Computed values

Formula & Space group & System & Theory & Remark & ω_max(Γ) [cm-1] \\
\hline
C₃₂H₃₀O₈S₂ & No. 2 & at 2 gigapascals & PET-OMAD-S+D3(BJ) (machine-learned potential) & without LO-TO splitting & 3121 \\
KCaTa₂O₆ & No. 225 & - & DFT-PBEsol & without LO-TO splitting & 879 \\
ZrPd₂Ge₃ & No. 139 & - & PET-OMat-S (machine-learned potential) & without LO-TO splitting & 292 \\
MgO₄ & No. 10 & - & BEEF-vdW & without LO-TO splitting & 1485 \\